Task: estimate the PBE+U result for double perovskite WNiCa2O6.
Answer: ΔH_f -2.64 eV per atom

Task: estimate the DFT-PBE result for D022 Al3Ti (I4/mmm, tetragonal).
Answer: ΔH_f -0.40 eV per atom
As measured, Al3Ti (I4/mmm) has a formation enthalpy of -34 kcal/mol.

Task: estimate the rVV10 result for PtOSe (P3m1, trigonal).
Answer: ΔH_f -0.38 eV per atom

Q: What does DFT-PBEsol give for SnSi3O8 (Cmmm, orthorhombic)?
A: The ΔH_f is -2.39 eV per atom.

Task: estimate the BLYP result for NaLaHf2O6 (I-42m).
Answer: ΔH_f -3.46 eV per atom

Q: What does SCAN give for AlGa2N3 (P3m1, trigonal) (P3m1 order with 33% unlike pairs) (remark: doubtful: it includes the strain energy of another functional's geometry)?
A: The ΔH_f is -0.91 eV per atom.

Task: estimate the DFT (LDA) result for In2Fe2CSe (P4mm) (remark: doubtful: it includes the strain energy of another functional's geometry).
Answer: ΔH_f 0.08 eV per atom

Task: estimate the DFT-r2SCAN result for LiFe6Ga4 (R-3m) (remark: doubtful: it includes the strain energy of another functional's geometry).
Answer: ΔH_f -0.12 eV per atom

Task: estimate the DFT-PBEsol result for AlScBiLaO6 (I-4, tetragonal).
Answer: ΔH_f -2.90 eV per atom

Q: What does DFT-PBE give for Sm3Ni4Si4 (I-43m)?
A: The ΔH_f is -0.71 eV per atom.

Task: estimate the MACE-MPA-0+D3(BJ) (machine-learned potential) result for α-quartz GeO2 (P3221, trigonal).
Answer: ΔH_f -1.83 eV per atom
Experimentally, it has a formation enthalpy of -131.7 kcal/mol (quartz type).

Task: estimate the DFT-PBEsol result for SnPbBa2O6 (P4/mmm, tetragonal).
Answer: ΔH_f -2.03 eV per atom

Task: estimate the DFT-PBEsol result for PtNi3Ge4 (Pm) (remark: doubtful: it includes the strain energy of another functional's geometry).
Answer: ΔH_f -0.40 eV per atom

Task: estimate the DFT-PBEsol result for AlGa2In3As6 (P3m1, trigonal).
Answer: ΔH_f -0.24 eV per atom

Task: estimate the PET-OMat-S (machine-learned potential) result for Ge5Sn3 (P3m1, trigonal).
Answer: ΔH_f 0.04 eV per atom

Task: estimate the PW91 result for Sn3CGe2 (P3m1, trigonal).
Answer: ΔH_f 0.48 eV per atom

Q: What does DFT-PBE give for NiCsAs2Te7 (C2, monoclinic)?
A: The ΔH_f is -0.12 eV per atom.

Q: What does MACE-MPA-0 (machine-learned potential) give for L11 CuNi?
A: The ΔH_f is 0.02 eV per atom.

Task: estimate the DFT-PBE result for PbHg2Zn2O5 (C2/m).
Answer: ΔH_f -0.68 eV per atom

Task: estimate the SevenNet-0 (machine-learned potential) result for InAgNi (P3m1, trigonal).
Answer: ΔH_f 0.01 eV per atom

Task: estimate the DFT-PBEsol result for Ga5P4Sb (I-4m2).
Answer: ΔH_f -0.31 eV per atom

Q: What does DFT (LDA) give for Ag2In2IClBr2 (P4mm)?
A: The ΔH_f is -0.56 eV per atom.

Q: What does PBEsol+D3(BJ) give for GaIn3Se4 (P3m1, trigonal) (remark: doubtful: it includes the strain energy of another functional's geometry)?
A: The ΔH_f is -0.46 eV per atom.

Q: What does DFT-PBEsol give for Hf2ZrTi2O10 (R3m)?
A: The ΔH_f is -3.30 eV per atom.